Calculated properties

| formula | case | method | remark | result |
|---|---|---|---|---|
| 4H-SiC (0001̄) contacted by MgRh | - | r2SCAN with HSE06 band edges | this method failed its lab check | electron barrier 1.91 eV; hole barrier 1.22 eV |
| In (101)/NaBiO₃ (0001) interface | - | r2SCAN+rVV10 with HSE06 band edges | this method failed a lab check: a barrier's change between two metals on one substrate | electron barrier -0.35 eV; hole barrier 2.98 eV |
| Pt (111) deposited on BaF₂ (110) | - | r2SCAN+rVV10 with HSE06 band edges | - | electron barrier 5.13 eV |
| V(110) on MgAl2O4(001) (spinel structure) | - | r2SCAN+rVV10 with HSE06 band edges | - | electron barrier 2.18 eV |
| amorphous Y0.8Al0.2O1.5 on GaAs | - | r2SCAN with hybrid band edges | a learned potential made the glass; this method failed its lab check | electron barrier 2.00 eV; hole barrier 2.864 eV |
| W₅Si₃ (110)/AlSb (110) interface | - | r2SCAN+rVV10 with HSE06 band edges | this method failed a lab check: a barrier's change between two metals on one substrate | electron barrier 0.85 eV; hole barrier 0.70 eV |
| Zr₃AlN (001)/cubic HfO₂ (111) interface | - | r2SCAN+rVV10 with HSE06 band edges | this method failed a lab check: a barrier's change between two metals on one substrate | electron barrier 0.87 eV; hole barrier 4.56 eV |
| CdSe (0001) contacted by ZrNi₂Ga | - | r2SCAN with HSE06 band edges | this method failed its lab check | electron barrier -0.52 eV; hole barrier 1.94 eV |
| Sr (111) deposited on ThO₂ (110) | - | r2SCAN+rVV10 with HSE06 band edges | - | electron barrier 1.36 eV |
| Ge in place of Si at the interface of Ti5Si3(0001) on Si(111) | 1.95×10¹⁴ per cm² | r2SCAN meta-GGA | another sort of site lies lower; an idealized interface; this method failed its lab check | electron barrier 0.48 eV; hole barrier 0.30 eV |
| Be impurity on the Ga site at the Pt(311)/GaN(101̄0) interface | 2D concentration of 2.02×10¹⁴ atoms per cm² | HSE06 hybrid DFT | an idealized interface; the same calculation in r2SCAN failed its lab check on Si and Ge | electron barrier 1.97 eV; hole barrier 1.22 eV |
| monolayer PtTe2 on graphite | - | r2SCAN+rVV10 with HSE06 band edges | this method failed a lab check: a barrier's change between two contacts, against spectra | electron barrier 0.528 eV; hole barrier 0.123 eV |